Calculated properties

## amorphous In-Ga-Zn oxide (In:Ga:Zn = 5:1:6), O atom (bonded to 1 In and 3 Zn; to 3 Zn without the defect; 3.70 Å from the defect) at interstitial H (charge +1; as a hydroxyl; nearest metals Zn at 2.5 Å, In at 2.6 Å, In at 2.7 Å, In at 3.1 Å and Ga at 3.2 Å)
HSE06 on r²SCAN geometries results
remark: such values missed their lab check; a learned potential made the glass
¹⁷O NMR quadrupolar coupling parameter C_Q: 2.20 MHz

## the gas-phase reaction Al(N(CH3)2)2I → AlH(N(CH3)2)I + CH3NCH2
optB88-vdW//PBE0-D3(BJ) results
remark: the same calculation in ωB97M-V missed its lab check on main-group barriers; the saddle lies below the separated products
activation enthalpy at 298 K (one step): 150.9 kJ mol⁻¹

## Ag at the Σ3 (111)[11̄0] STGB of Mo (bcc), sitting substitutionally on Mo positions, solute excess counted as 2.91 solute atoms per nm²
r²SCAN + Landauer transport results
remark: this method missed its lab check on pure metals' clean boundaries; may not be converged
solute-induced increase in specific grain boundary resistance: 0.228 fΩ m²
area-specific resistance: 1.01 fΩ m²
mean electron reflectivity: 55.1 %
Landauer conductance per unit area: 0.5430 ×10¹⁵ S/m²

## Ga + Y system (two neutral atoms in free space), state: lowest found, ratio: interaction energy / unscreened nuclear repulsion energy
scalar-relativistic r²SCAN results
remark: not checked against measurements
screening function φ(2.2 Å): -2.11e-05
screening function φ(2.4 Å): -0.000163

## dissociation of SiHCl* into SiH* and Cl* on Si-terminated hexagonal MoSi₂(101̄1)
harmonic transition-state theory on r²SCAN+rVV10//rev-vdW-DF2 results
remark: the same calculation in rev-vdW-DF2 missed its lab check on barriers; the saddle has no imaginary mode on a rigid slab; the surface itself rearranges
log10 k_fwd (s⁻¹) at 200 °C: 10.7
log10 k_fwd (s⁻¹) at 300 °C: 11.0
log10 k_fwd (s⁻¹) at 400 °C: 11.2
log10 of the reverse rate constant in s⁻¹ at 300 °C, per site at unit coverages: 5.9

## CH₂CHCH surface species on a NiSi₂(111) slab with silicon termination
r²SCAN+rVV10//rev-vdW-DF2 results
remark: the same calculation in rev-vdW-DF2 missed its lab check
formation energy relative to CH₄(g) and H₂(g): 2.93 eV

## the first transition state in the aqueous cleavage of the Si-O bond of Si(OSiH3)F2-OSiH3 (a cluster model of SiO2) by H2SO4, 3 further explicit waters, etchant at 1 mol/L, its parts already together, associative path; at this point: Si-O forms
B3LYP-D4/C-PCM results
d(Si–O) for the bond to the leaving group: 1.629 Å
magnitude of the imaginary vibrational frequency: 133 cm-1
bond-forming Si–O distance: 2.261 Å
angle between the incoming and leaving groups at the reaction center: 84 deg

## amorphous In-Ga-Zn oxide (In:Ga:Zn = 1:1:4), O atom (bonded to 2 In and 2 Zn; 2.78 Å from the defect) at an O vacancy holding one H (charge +1; as H on metal; the missing O was bonded to 1 In and 3 Zn; nearest metals Zn at 1.9 Å, Zn at 1.9 Å, Zn at 1.9 Å, In at 2.4 Å and Zn at 3.4 Å)
r2SCAN meta-GGA results
remark: not checked against measurements; a learned potential made the glass; without the cell's charged background, about 0.2 eV higher per unit of positive charge; with the core hole its sign may differ
initial-state O 1s core-level shift (CLS) from the mean O binding energy in the defect-free film: 0.51 eV
initial-state contribution to the O 1s binding energy shift, referenced to the same atom with no defect present: 0.47 eV

## baddeleyite-type HfO₂, Tiᵢ center, total magnetization (μB): 1 for q = +3, 0 for q = +2
HISS results
remark: the spin is unsure; a lower electronic state was found; this method missed its lab check
triple donor level (+2/+3) above E_v: 3.79 eV
triple donor level (+2/+3) below E_c: 2.79 eV

## stepped Rh(211) with one Rh atom at a depth of 0.7 Å replaced by Ti
RPBE on rescaled rev-vdW-DF2 geometries results
remark: the same calculation in rev-vdW-DF2 missed its lab check on pure metals
energy to replace one rhodium atom with titanium using the elemental solids as reservoirs: -2.32 eV
energy of the impurity at this site relative to the same kind of site 4.5 Å deep (negative means more stable here): -0.14 eV

## non-crystalline In-Ga oxide of metal composition In:Ga = 1:1, Ga atom (bonded to 4 O; 3.11 Å from the defect) at an O vacancy holding one H (charge +1; as H on metal; the missing O was bonded to 2 In and 1 Ga; nearest metals Ga at 1.7 Å, In at 2.1 Å, In at 2.8 Å, Ga at 3.1 Å and Ga at 3.2 Å)
LAK on r²SCAN geometries results
remark: such values missed their lab check; a learned potential made the glass
C_Q (e²qQ/h) of ⁷¹Ga: 12.3 MHz

## rhombohedral ordered PbZr₀.₅Ti₀.₅O₃ in #160, Nb_Ti center
r²SCAN with HSE06 band edges results
remark: a further charge may be stable; this method missed its lab check
stable dopant charge state q (the only one): 1 e

## alpha-Si₃N₄, Cr_Si center, 6c site, 4-fold coordinated by nitrogen, average site–N distance 1.74 Å
r2SCAN meta-GGA results
unpaired electron number in the q = +2 state: 0.0
unpaired electron number in the q = +1 state: 1
unpaired electron number in the q = 0 state: 2
unpaired electron number in the q = -1 state: 3
Cr local moment for q = +1 (PAW sphere): 1.07 Bohr magnetons
Cr local moment for q = 0 (PAW sphere): 1.82 Bohr magnetons

## α-quartz SiO₂ in #154, P_Si-B_Si associate, charge -1, spin 1/2, about C1 symmetry, nucleus: Si with 4 O at 1.60 to 1.63 Å, 3.13 Å from the atom with the most spin
DD-PBE0 on HSE06 geometries results
remark: this charge is never the stable one; the isotropic part lacks core polarization
Fermi-contact hyperfine coupling a for silicon-29: -8.40 MHz
²⁹Si anisotropic hyperfine parameter b (with A∥ = a + 2b): -2.16 MHz

## bare Pnma-NiSi(010) (shortest cell edge along b), Hf atom (bonded to 4 Cl, and to 2 Ni and Si of the surface) of intact adsorbed HfCl4, surface coverage 0.89 nm⁻²
r²SCAN on r²SCAN+rVV10 geometries results
remark: the thin slab distorts; the surface is metastable, as it has a lower form
Hf Bader charge (ground state): 2.11 e
atoms-in-molecules (AIM) charge on Hf with the core vacancy present and its charge counted: 1.80 e
ΔN_Bader of the adsorbate (core-hole state minus ground state, overestimates charge transfer): 1.08

## wurtzite ZnO, V_Zn-Si_Zn associate, charge +2, spin 1, about Cs symmetry, nucleus: Zn with 4 O at 1.94 to 2.00 Å, 2.0 Å from the atom with the most spin, mean of 2 alike, the lower in isotropic coupling's size of 2 such
HSE06 hybrid DFT results
⁶⁷Zn quadrupolar coupling constant C_Q: 16.0 MHz
quadrupolar asymmetry parameter η_Q: 0.32
net unpaired spin inside the atomic Voronoi polyhedron: 0.006 electrons
local s-channel spin population (PAW-sphere projection): -0.005 electrons
atomic p spin population ρ_p (PAW sphere): -0.006 electrons
N_d↑ − N_d↓ in the atom's PAW sphere: 0.017 electrons